V₄NbTi (F4̄3m), W on the Nb site, sublattice concentration 1/4 | HSE06 | density of states N(E) averaged over approximately EF ± 0.4 eV: 1.223 states/eV per atom
Rh₄TiCa₂As₃ (P4̄m2) | LDA | density of states N(E) averaged over approximately EF ± 0.4 eV: 0.608 states/eV per atom
Si6C (R3m) | PBEsol | density of states N(E) averaged over approximately EF ± 0.4 eV: 0.123 states/eV per atom
IrNi₃La₂Ge₄ (P4mm), neutral Ge-on-Ni antisite (5-fold site), supercell of 30 atoms | HSE12 | density of states N(E) averaged over approximately EF ± 0.4 eV: 0.397 states/eV per atom
molybdenum, Si on a lattice site, sublattice concentration 1/32 | r2SCAN | density of states N(E) averaged over approximately EF ± 0.4 eV: 0.575 states/eV per atom
GaPd₂Mg (P6₃/mmc) | AM05 | density of states N(E) averaged over approximately EF ± 0.4 eV: 0.389 states/eV per atom
WRb₂F₄Cl₂ (C2/m) | r2SCAN | density of states N(E) averaged over approximately EF ± 0.4 eV: 0.639 states/eV per atom
4Ha-tantalum(IV) selenide, Pt on the Ta site (site 3 of 3), dopant: Pt, 25% | r2SCAN | density of states N(E) averaged over approximately EF ± 0.4 eV: 0.605 states/eV per atom
WNbTaHfSi₂ (Cm) | r2SCAN | density of states N(E) averaged over approximately EF ± 0.4 eV: 0.587 states/eV per atom | G_VRH: 114.6 GPa | polycrystalline Young's modulus (Hill): 291.2 GPa | ΔE_mix vs. Fmm2 HfTa₂WSi₂ and Fmm2 HfNb₂WSi₂: -0.607 meV/atom | ν_VRH: 0.270 | polycrystalline longitudinal elastic wave velocity vl: 5.546 km/s
AuBaP (P3̄m1), neutral P-site vacancy, supercell of 54 atoms | PBEsol | density of states N(E) averaged over approximately EF ± 0.4 eV: 0.269 states/eV per atom
MoVC (P3m1) | HSE06 | density of states N(E) averaged over approximately EF ± 0.4 eV: 0.372 states/eV per atom | G_VRH: 167.3 GPa | polycrystalline Young's modulus (Hill): 418.3 GPa | C11: 554.8 GPa | C12: 131.8 GPa | C13: 157.1 GPa
hexagonal close-packed aluminium, Zn on a lattice site, sublattice concentration 1/48 | PBEsol | density of states N(E) averaged over approximately EF ± 0.4 eV: 0.433 states/eV per atom